Calculated properties

Within HSE06, zirconium replacing hafnium (Zr$_\text{Hf}$) in HfO$_2$ (hafnium(IV) oxide) (space group Pca2$_1$, #29) (charge -1, spin 1/2, about C1 symmetry, nucleus: O with 3 Hf at 2.03 to 2.16 Å, 3.54 Å from the atom with the most spin) (remark: the electron may be partly the host's own) is found to have a ¹⁷O hyperfine coupling (A$_{xx}$ + A$_{yy}$ + A$_{zz}$)/3 of -21.8 MHz, an anisotropic ¹⁷O hyperfine coupling constant b (A∥ = a + 2b) of -3.78 MHz, a ¹⁷O NQCC of 1.85 MHz, an asymmetry of the EFG tensor of 0.47, a N↑ − N↓ in the atom's Voronoi cell of 0.054 electrons and a N$_s$↑ − N$_s$↓ in the atom's PAW sphere of 0.002 electrons. Within DLPNO-CCSD(T)/CBS//B3LYP-D4 plus ωB97M-V/SMD solvation with no outer waters, [Si(C$_2$O$_4$)$_2$(OH)$_2$]2- + C$_2$H$_2$O$_4$ = [Si(C$_2$O$_4$)$_3$]2- + 2 H$_2$O (aqueous) (ligand, in any protonation state: oxalate) (remark: not checked against measurements, and ωB97M-V/SMD's mean absolute error on binding constants is 9.3 log units) is found to have a common logarithm of the reaction equilibrium constant at 25 °C of 11.0. polar orthorhombic (Pca21) Hf$_{0.5}$Zr$_{0.5}$O$_2$ with Mg on 6.25% of the cation sites and Ta on 12.5% of the cation sites (no applied stress, one SQS realization with cell contents Hf$_{13}$Zr$_{13}$Ta$_4$Mg$_2$O$_{64}$) was studied in r²SCAN+rVV10 (remark: not checked against measurements), where its a-axis lattice parameter equals 5.236 angstrom, its lattice parameter b equals 5.008 angstrom and its cell length c equals 5.044 angstrom. Within optB86b-vdW on r²SCAN geometries, Rh solute in Ta$_2$C (ditantalum carbide) (space group P$\bar{3}$m1, #164) (Δμ$_i$ ≤ 0 and vacancy E$_f$ ≥ 0 as the only bounds on the rich limits, no limits from other compounds) (remark: the same calculation in r2SCAN missed its lab check) is found to have an activation energy for Ta-vacancy-mediated diffusion at equilibrium under Ta-rich conditions, referenced to the most stable site of 8.01 eV and an activation energy for Ta-vacancy-mediated diffusion at equilibrium under C-rich conditions, referenced to the most stable site of 7.02 eV. Within ωB97M-V/C-PCM//B3LYP-D4, the oxidation of the Si-Si bond in the SiH(OSiH$_3$)(SiH$_3$)-SiH$_3$ cluster (a model for the native oxide of silicon) by H$_2$O$_2$ in the presence of HF in aqueous medium (nonconcerted oxidation, 3 additional explicit H₂O, 1 M preformed etchant complex) (remark: this method missed its lab check) is found to have a ΔG of the reactant complex vs. separated reactants (25 °C) of 31.5 kJ mol⁻¹, a G(adduct intermediate) − G(separated reactants) at 25 °C of 84.9 kJ mol⁻¹, a ΔG(isolated reactants → TS2) at 25 °C (Si-O formation, Si-Si and O-O cleavage and 2 H transfers in TS2) of 116.4 kJ mol⁻¹ and a Gibbs free energy of the product complex relative to the separated reactants at 25 °C of -503.5 kJ mol⁻¹. an extra Ir atom in densified amorphous SiO2 (charge 0, mean over cells' lowest sites) was studied in DD-PBE0 on r²SCAN geometries (remark: not checked against measurements; the glass is a bond-switching model), where its dissolution energy with respect to a free Ir atom equals -1.48 eV. Within ωB97M-V//ωB97X-D3(BJ), the reactant complex of the gas-phase reaction Mo(cyclo[CH2CHCHCHCHCHCH])(CO)2 + Si(OH)3(Si(OH)3) → Mo(cyclo[CH2CHCHCHCHCHCH])(Si(OH)3)2(CO)2 (singlet; second reactant: a molecular model of an oxygen vacancy, which is an Si-Si bond; surface modeled: silica) (remark: not checked against measurements) is found to have a ΔH(298 K) relative to separated reactants of -109.0 kJ mol⁻¹. An O atom (neighbours Ga at 1.82 Å (which has 4 O), Ga at 1.86 Å (3 O), Zn at 1.95 Å (3 O); 2.93 Å from the defect) at an O vacancy (charge 0; the missing O was bonded to 3 Ga; nearest metals Ga at 1.4 Å, Ga at 1.6 Å, Ga at 2.6 Å, Ga at 3.3 Å and Ga at 3.3 Å) in non-crystalline Ga-Zn oxide of metal composition Ga:Zn = 5:1 (broadening of 1 eV, energy axis shifted so the ZnO peak matches experiment) was studied in LAK with a full core hole on r²SCAN geometries (remark: not checked against measurements; a learned potential made the glass; includes a lasting rearrangement of the glass), where its absolute height of the 1st of 3 peaks in the oxygen K-edge absorption spectrum equals 0.99 Mb, its cross section at the 2nd of 3 maxima in the O K-edge NEXAFS equals 1.03 Mb and its oxygen K-edge X-ray absorption cross section at peak 3 of 3 equals 0.55 Mb. Beryllium replacing silicon complexed with scandium replacing silicon (Be$_\text{Si}$–Sc$_\text{Si}$) in 4H-carborundum (energetically preferred configuration in each charge state) was studied in HSE06 (remark: not checked against measurements), where its ΔE^f (q = 0, hydrostatic, ΔV/V$_0$ = -1.5%) equals 141 meV, its ΔE^f (q = 0, hydrostatic, ΔV/V$_0$ = +1.5%) equals -152 meV, its change in defect formation energy at +2% biaxial strain in the (001) plane for charge state 0 equals -393 meV, its change in defect formation energy at -1% strain under uniaxial stress along [100] for charge state 0, most favorable orientation equals -93 meV and its change in defect formation energy at +1% strain under uniaxial stress along [100] for charge state 0, most favorable orientation equals -142 meV. Within PBEsol on HSE06 geometries, carbon replacing silicon complexed with hafnium replacing silicon (C$_\text{Si}$–Hf$_\text{Si}$) in beta-trisilicon tetranitride (charge +1, spin 1/2, about C1 symmetry, nucleus: Si with 4 N at 1.73 Å, 1.73 Å from the atom with the most spin) (remark: the isotropic part lacks core polarization) is found to have an A$_{iso}$(²⁹Si) of 24.2 MHz and an anisotropic HF interaction constant b for ²⁹Si (defined by A∥ = a + 2b) of 0.70 MHz. Within DD-r²SCAN, nitrogen replacing oxygen complexed with an oxygen-site vacancy (N$_\text{O}$–V$_\text{O}$) in bixbyite diindium trioxide (space group Ia$\bar{3}$, #206) (spin state with total moment 0 μB for defect charge +3 and 1 μB for defect charge +2, metastable form of the defect at charge +2) (remark: one charge is never the lowest (negative U); the pair isn't bound at some charges; such values missed their lab check) is found to have an E(q = +3, R$_{eq}$ of q = +2) − E(q = +3, R$_{eq}$ of q = +3) of 0.68 eV, a HR factor, q = +3, starting at the q = +2 geometry of 23, an effective phonon energy ħΩ in charge state +3, along the +3/+2 configuration coordinate of 23 meV and an effective phonon energy ħΩ in charge state +2, along the +3/+2 configuration coordinate of 18 meV. Within r2SCAN, an aluminum-vacancy complex (Al$_\text{Ge}$–V$_\text{Ge}$) in Ge (germanium) (energetically preferred configuration in each charge state) is found to have a charge-state -2 relaxation volume, Fermi level pinned to the valence band edge of -27.0 Å3, a defect relaxation volume in charge state -2 at E$_F$ = E$_{CBM}$ of -41.9 Å3, a minimum dE_f/dε over defect orientations for biaxial tensile strain in the (001) plane, q = -2, E$_F$ at the VBM of 134 meV/%, a maximum dE_f/dε over defect orientations for biaxial tensile strain in the (001) plane, q = -2, E$_F$ at the VBM of 169 meV/%, a minimum ∂E$_{form}$/∂ε over orientations, uniaxial tension along [110] with lateral relaxation, charge state -2, Fermi level at E$_v$ of -18 meV/% and a strain coefficient of the formation energy (tension positive) for uniaxial loading along [110] with free lateral relaxation, most positive over orientations, charge -2, Fermi level at E$_V$ of 149 meV/%.